Simulation summary

At the RPBE//r²SCAN+rVV10 level, the etch step (*O)GeF3 + HCl(g) → *OH + GeClF3(g) (HCl breaking the last Ge-O back bond; once the site has reacted with 2 HF; Ge in place of the reacting Si atom; the site also has a dative bond to *OH) on α-cristobalite SiO2(101) with 4.9 single silanols per nm² (1.63 nm² cell) (remark: not checked against measurements; a better way to the gas may need less) shows an E_des of the gaseous product of -0.04 eV.